Q: What does r2SCAN give for Fe15GaGe4 in P4/mmm?
A: The bulk modulus K is 164 GPa.